DFT-PBE run on Sr₄AuInN₂ (Amm2, No. 38), under uniaxial strain of +3.6% in the [100] direction finished: density of states within about 0.2 eV of the Fermi energy = 0.258 states/eV per atom, strain energy per atom = 6.872 meV/atom, uniaxial stress (+ tensile, − compressive) = 2.407 GPa
rVV10 run on LaVS₄ (P2/m, No. 10), same cell size and shape as LaVSe₄ finished: net spin moment = 0.3 μB/atom
DFT-PBEsol run on MnFe₂Ir₄Ni₅ (Pmmm, No. 47) finished: net spin moment = 0.9 μB/atom
PET-OMAD-S (machine-learned potential) run on AgCuI₂ (P3m1, No. 156) finished: average volume per atom = 30 Å^3/atom